{"compound": "Ni5PdAl2", "space_group": "I4/mmm, No. 139", "method": "SCAN+rVV10", "net magnetic moment μ [μB per atom]": 0.22}